crystal & symmetry & method & result \\
\hline
C₁₈H₁₄N₂ & Pc & HSE06 hybrid DFT & theoretical band gap 3.80 eV \\
Ca8PtAg2 & C2/m & r2SCAN meta-GGA & energy of formation -0.30 eV/atom \\
Y₅Sc₄ intermetallic & Fmmm & r2SCAN meta-GGA & net moment 0.21 μB/atom \\
ytterbium rhodium germanide Yb₅Rh₄Ge₁₀ & P4/mbm & r2SCAN meta-GGA & energy of formation -0.75 eV/atom \\